Calculated properties

## zinc blende GeSi in F-43m, Si-site Re (ReSi), an ordered alloy, charge 0, spin 1/2, about D2d symmetry, nucleus: Si with 4 Ge at 2.40 to 2.41 Å, 3.94 Å from the atom with the most spin, mean of 4 alike
DD-PBE0 on HSE06 geometries results
net spin on the atom (in its Voronoi cell): -0.004 electrons

## 4H-CSi, Ti–S complex (TiSi–SC), 4H polytype, charge +1, spin 1/2, on the quasi-cubic site of C and the quasi-cubic site of Si, about Cs symmetry, nucleus: Si with 4 C at 1.83 to 1.91 Å, 3.23 Å from the atom with the most spin, mean of 2 alike
PBEsol on HSE06 geometries results
remark: not fully relaxed
net spin on the atom (in its Voronoi cell): 0.007 electrons

## cubic O3Y2, Zr–Ca complex (ZrY–CaY), charge -1, spin 1/2, on the Y site with 6 O at a mean 2.28 Å and the Y site with 6 O at a mean 2.28 Å, about C1 symmetry, nucleus: Y with 6 O at 2.24 to 2.37 Å, 3.81 Å from the atom with the most spin
PBEsol on HSE06 geometries results
net spin on the atom (in its Voronoi cell): 0.107 electrons

## ferroelectric orthorhombic HfO2, Hf-site Sr (SrHf), charge -1, spin 1/2, about C1 symmetry, nucleus: Hf with 7 O at 2.01 to 2.32 Å, 2.08 Å from the atom with the most spin
PBEsol on HSE06 geometries results
remark: this charge is never the stable one; the electron may be partly the host's own
net spin on the atom (in its Voronoi cell): -0.007 electrons

## diamond (C), Zn on a lattice site (ZnC), charge -1, spin 1/2, about C3v symmetry, nucleus: C with 4 C at 1.49 to 1.56 Å, 1.49 Å from the atom with the most spin, mean of 3 alike
r2SCAN on HSE06 geometries results
net spin on the atom (in its Voronoi cell): 0.000 electrons

## hexagonal La2O3 in P-3m1, H–Zr complex (H_{i}–Zr_{La}), charge +1, spin 1/2, about C1 symmetry, nucleus: La with 7 O at 2.33 to 2.87 Å and 1 H at 2.69 Å, 2.69 Å from the atom with the most spin
r2SCAN on HSE06 geometries results
remark: this charge is never the stable one
net spin on the atom (in its Voronoi cell): 0.035 electrons

## GaP, vacancy–Si complex (VGa–SiGa), charge +1, spin 3/2, about Cs symmetry, nucleus: Si with 4 P at 2.26 to 2.29 Å, part of the defect, 5.97 Å from the atom with the most spin
HSE06 hybrid DFT results
remark: the ground state is unsure
net spin on the atom (in its Voronoi cell): 0.016 electrons
net p spin on the atom (in its PAW sphere): 0.001 electrons
net d spin on the atom (in its PAW sphere): 0.002 electrons

## alpha-Al2O3, Cu–Mg complex (Cu_{i}–Mg_{Al}), charge +1, spin 1/2, about C1 symmetry, nucleus: Cu with 6 O at 1.94 to 2.09 Å, 1 Mg at 2.20 Å and 1 Al at 2.26 Å, part of the defect and with the most spin
PBEsol on HSE06 geometries results
net spin on the atom (in its Voronoi cell): 0.568 electrons

## Ge, H–Sn complex (H_{i}–Sn_{Ge}), at the measured lattice, charge 0, spin 1/2, about C3v symmetry, nucleus: Ge with 4 Ge at 2.44 to 2.45 Å and 1 H at 2.77 Å, 3.97 Å from the atom with the most spin, mean of 3 alike
PBEsol on HSE06 geometries results
remark: this charge is never the stable one; not a gapped ground state in this method; sensitive to the k-mesh
net spin on the atom (in its Voronoi cell): 0.017 electrons

## diamond cubic Si in Fd-3m, Ge on Si's site next to Te on Si's site, charge +1, spin 1/2, about C3v symmetry, nucleus: Si with 4 Si at 2.35 to 2.36 Å, 5.73 Å from the atom with the most spin, mean of 3 alike
HSE06 hybrid DFT results
remark: probably depends on the cell's size; sensitive to the k-mesh
net spin on the atom (in its Voronoi cell): 0.005 electrons
net s spin on the atom (in its PAW sphere): 0.002 electrons
net p spin on the atom (in its PAW sphere): 0.001 electrons

## AsGa, Sn–As complex (SnGa–AsGa), charge 0, spin 1/2, about Cs symmetry, nucleus: Ga with 4 As at 2.45 to 2.46 Å, 8.1 Å from the atom with the most spin, mean of 2 alike
DD-PBE0 on HSE06 geometries results
net spin on the atom (in its Voronoi cell): 0.005 electrons

## quartz (O2Si) in P3221, Hf–Al complex (HfSi–AlSi), charge 0, spin 1/2, about C1 symmetry, nucleus: Si with 4 O at 1.60 to 1.62 Å, 5.46 Å from the atom with the most spin
HSE06 hybrid DFT results
remark: HSE06, which gave the structure, may spread the hole too far
net spin on the atom (in its Voronoi cell): 0.000 electrons